DFT results

[hybrid DFT (HSE06)] Rb6Si10O23 [P-62m, no. 189]: calculated minimum direct band gap = 5.94 eV, calculated band gap including spin-orbit coupling = 5.76 eV